First-principles data

RuCo2 [C2/m] by MACE-MPA-0 (machine-learned potential) → E_f 0.17 eV atom⁻¹
Fe12DyBe [Fm-3c] by PBE → E_f 0.02 eV atom⁻¹
CrZrNbN3 [I4mm] by optB88-vdW (remark: doubtful: it includes the strain energy of another functional's geometry) → E_f -1.24 eV atom⁻¹
CoIrRuTa [Pmmm] by PBE → E_f -0.38 eV atom⁻¹
ScInN2 [P4/mmm] by optB88-vdW → E_f -1.12 eV atom⁻¹
NbTaHfN3 [Imm2] by PBE → E_f -1.24 eV atom⁻¹
ZnCuNiTi [P4mm] by PW91 (remark: doubtful: it includes the strain energy of another functional's geometry) → E_f -0.24 eV atom⁻¹
FeB-type HfSi [Pnma] by PET-OMAD-S (machine-learned potential) → E_f -0.90 eV atom⁻¹; vs experiment: formation enthalpy = -142.26 kJ/mol, or -0.73719 eV/atom
BiScO3 [R3m] by TPSS (remark: doubtful: it includes the strain energy of another functional's geometry) → E_f -2.39 eV atom⁻¹
MoPtSe2Te2 [P3m1] by r2SCAN+rVV10 (remark: doubtful: it includes the strain energy of another functional's geometry) → E_f -0.22 eV atom⁻¹
GaLi2PTe [P4/mmm] by PET-OMat-S (machine-learned potential) → E_f -0.48 eV atom⁻¹
GaLiF4 [R-3m] by LDA (remark: doubtful: it includes the strain energy of another functional's geometry) → E_f -2.75 eV atom⁻¹
HgCdBa2Se4 [Pmn21] by TPSS (remark: doubtful: it includes the strain energy of another functional's geometry) → E_f -1.27 eV atom⁻¹
Cu3Ir [I4/mmm] by PBEsol → E_f 0.16 eV atom⁻¹
SnZnO2 [C2/m] by AM05 (remark: doubtful: it includes the strain energy of another functional's geometry) → E_f -1.12 eV atom⁻¹
chalcopyrite LiInSe2 [I-42d] by LDA (remark: doubtful: it includes the strain energy of another functional's geometry) → E_f -0.84 eV atom⁻¹